Computed values

| formula | symmetry | case | functional | remark | result |
|---|---|---|---|---|---|
| AlTaO4 | Cmc21 | +1.5% biaxial strain in the (001) plane, other dimensions held | DFT (PBEsol) | doubtful | average electron effective mass 2.05 mₑ |
| Au$_2$Ba$_3$ | R$\bar{3}$ | - | DFT-LDA | - | electronic density of states near the Fermi level (within about 0.4 eV) 0.840 states/eV per atom |
| CCa$_2$LaP | P4mm | - | DFT (PBEsol) | - | atomic volume 24.5 A^3/atom |
| CuPtSn$_2$ | P$\bar{3}$m1 | - | PET-OMAD-S (machine-learned potential) | - | atomic volume 19.2 A^3/atom |